Calculated properties

Ca6Ag5 (Immm) / r²SCAN / ε″ (interband, 0.5 eV) 89 / ε″ (interband, 0.75 eV) 42 / ε″ (interband, 1 eV) 18 / ε″ (interband, 1.25 eV) 11 / ε″ (interband, 1.5 eV) 7.4 / ε″ (interband, 2 eV) 6.1
Mg2Au4ZnSn (R-3m) / r²SCAN / ε″ (interband, 3 eV) 6.5 / ε″ (interband, 5 eV) 3.7
Ni3GeP (Cm) / r²SCAN / ε″ (interband, 0.5 eV) 79 / ε″ (interband, 0.75 eV) 55 / ε″ (interband, 1 eV) 39 / ε″ (interband, 1.25 eV) 32 / ε″ (interband, 1.5 eV) 24 / ε″ (interband, 2 eV) 19
Zr5Rh4Cu (P4/mmm) / r²SCAN / ε″ (interband, 0.5 eV) 75 / ε″ (interband, 0.75 eV) 48 / ε″ (interband, 1 eV) 43 / ε″ (interband, 1.25 eV) 29 / ε″ (interband, 1.5 eV) 17 / ε″ (interband, 2 eV) 11
LaBi2Sb2 (Cmcm) / r2SCAN+rVV10 / ε″ (interband, 3 eV) 17 / ε″ (interband, 5 eV) 6.7
ZrTiCu (P4/mmm) / r²SCAN / ε″ (interband, 0.5 eV) 71 / ε″ (interband, 0.75 eV) 57 / ε″ (interband, 1 eV) 40 / ε″ (interband, 1.25 eV) 35 / ε″ (interband, 1.5 eV) 36 / ε″ (interband, 2 eV) 26
Rh5Pt4 (I4/mmm) / r²SCAN / ε″ (interband, 3 eV) 14 / ε″ (interband, 5 eV) 4.3
Sr2PdAuIn4 (Amm2) / r²SCAN / ε″ (interband, 0.5 eV) 43 / ε″ (interband, 0.75 eV) 41 / ε″ (interband, 1 eV) 33 / ε″ (interband, 1.25 eV) 27 / ε″ (interband, 1.5 eV) 21 / ε″ (interband, 2 eV) 17
Hf2ZnAl3 (R-3m) / r²SCAN / ε″ (interband, 0.5 eV) 35 / ε″ (interband, 0.75 eV) 30 / ε″ (interband, 1 eV) 28 / ε″ (interband, 1.25 eV) 30 / ε″ (interband, 1.5 eV) 28 / ε″ (interband, 2 eV) 29
Ta2NbPt8 (C2/m) / r²SCAN / ε″ (interband, 0.5 eV) 52 / ε″ (interband, 0.75 eV) 45 / ε″ (interband, 1 eV) 44 / ε″ (interband, 1.25 eV) 36 / ε″ (interband, 1.5 eV) 30 / ε″ (interband, 2 eV) 28
EuGaSn (P6_3/mmc) / r²SCAN / ε″ (interband, 0.5 eV) 18 / ε″ (interband, 0.75 eV) 20 / ε″ (interband, 1 eV) 17 / ε″ (interband, 1.25 eV) 17 / ε″ (interband, 1.5 eV) 21 / ε″ (interband, 2 eV) 24
Y3Pt4Sn4 (Immm) / r²SCAN / ε″ (interband, 3 eV) 13 / ε″ (interband, 5 eV) 8.6
KPu2F6 (I4/mmm) / r2SCAN+U / ε″ (interband, 3 eV) 0.65 / ε″ (interband, 5 eV) 0.40
Sc2GaSb (Cmcm) / r²SCAN / ε″ (interband, 3 eV) 12 / ε″ (interband, 5 eV) 9.4
PtGaSi (P4/nmm) / r²SCAN / ε″ (interband, 0.5 eV) 52 / ε″ (interband, 0.75 eV) 29 / ε″ (interband, 1 eV) 22 / ε″ (interband, 1.25 eV) 17 / ε″ (interband, 1.5 eV) 11 / ε″ (interband, 2 eV) 8.1
U2N3 (Ia-3) / r²SCAN / ε″ (interband, 0.5 eV) 16 / ε″ (interband, 0.75 eV) 14 / ε″ (interband, 1 eV) 9.7 / ε″ (interband, 1.25 eV) 6.3 / ε″ (interband, 1.5 eV) 4.2 / ε″ (interband, 2 eV) 2.0
CaIrZn4 (Pmma) / r²SCAN / ε″ (interband, 0.5 eV) 73 / ε″ (interband, 0.75 eV) 64 / ε″ (interband, 1 eV) 38 / ε″ (interband, 1.25 eV) 33 / ε″ (interband, 1.5 eV) 30 / ε″ (interband, 2 eV) 16
SrIrGa3Al (Pmma) / r²SCAN / ε″ (interband, 0.5 eV) 18 / ε″ (interband, 0.75 eV) 13 / ε″ (interband, 1 eV) 14 / ε″ (interband, 1.25 eV) 16 / ε″ (interband, 1.5 eV) 20 / ε″ (interband, 2 eV) 26
CaAg2Sn3 (Immm) / r²SCAN / ε″ (interband, 3 eV) 11 / ε″ (interband, 5 eV) 4.5
LaRhBr (R-3m) / r2SCAN+rVV10 / ε″ (interband, 0.5 eV) 0.02 / ε″ (interband, 0.75 eV) 0.93 / ε″ (interband, 1 eV) 5.0 / ε″ (interband, 1.25 eV) 7.8 / ε″ (interband, 1.5 eV) 14 / ε″ (interband, 2 eV) 23
NbPdCu (P-6m2) / r²SCAN / ε″ (interband, 3 eV) 17 / ε″ (interband, 5 eV) 7.8
HfGaAl (Cmmm) / r²SCAN / ε″ (interband, 0.5 eV) 56 / ε″ (interband, 0.75 eV) 38 / ε″ (interband, 1 eV) 32 / ε″ (interband, 1.25 eV) 29 / ε″ (interband, 1.5 eV) 26 / ε″ (interband, 2 eV) 23
Sr2Mg2Pd (C2/c) / r²SCAN / ε″ (interband, 3 eV) 4.9 / ε″ (interband, 5 eV) 2.1
MgPd3Au (C2/c) / r²SCAN / ε″ (interband, 3 eV) 11 / ε″ (interband, 5 eV) 4.8